| compound | space group | method | elastic stiffness coefficient c44 [GPa] | ν_VRH | v_L (polycrystal) [km/s] | isotropic aggregate V_S [km/s] | Debye temperature derived from elastic moduli [K] |
|---|---|---|---|---|---|---|---|
| Ba3AsCl3 | Pm-3m | PBEsol | 10.66 | 0.265 | 3.736 | 2.114 | 210.3 |
| strontium calcium arsenide SrCa2As2 | P-3m1 | SevenNet-l3i5 (machine-learned potential) | 26.49 | 0.291 | 4.237 | 2.300 | 242.7 |